DFT results

crystal; symmetry; system; functional; DOS within ~0.4 eV of EF [states/eV per atom]
Y₈GeP₃Te₄; R3̄m; Br-on-Te substitution (site 1 of 2), site fraction 1/8; DFT-HSE06; 0.296